Formula, Symmetry, System, Functional, Average DOS within approximately ±0.4 eV of the Fermi level [states/eV per atom]
HfSiW, "Pnma, orthorhombic", "Sc-for-Hf substitution (Sc_Hf), substitution level 1/8", DFT-r2SCAN, 0.339